DFT results

BaCoSeSO8 (Cm) / r2SCAN / E_form -1.68 eV/atom
In3CuAl3Ge2 (P-62m) / PBEsol / E_form 0.04 eV/atom
AlB7N4P4 (Cm) / OFR2 (remark: doubtful: it includes the strain energy of another functional's geometry) / E_form -0.39 eV/atom
CoNiCu3 (R3m) / SOGGA (remark: doubtful: it includes the strain energy of another functional's geometry) / E_form 0.07 eV/atom
Al4As3Sb (Cm) / HSE06 / E_form -0.52 eV/atom
Ti4W (P21/m) / HSE06 (remark: doubtful: it includes the strain energy of another functional's geometry) / E_form 0.08 eV/atom
Ca2C2At (C2/c) / PBEsol / E_form -0.52 eV/atom
BeHg5Te6 (Cm) / r2SCAN / E_form -0.22 eV/atom
La2Ir5Ni5 (Pmmm) / r2SCAN / E_form -0.43 eV/atom
Cs2GeF2Cl4 (I4/mmm) / PBEsol / E_form -1.93 eV/atom
Ti8Pd2CoCu (C2/m) / OFR2 (remark: doubtful: it includes the strain energy of another functional's geometry) / E_form -0.30 eV/atom
Pt3Zn2 (R-3m) / MACE-MPA-0 (machine-learned potential) / E_form -0.39 eV/atom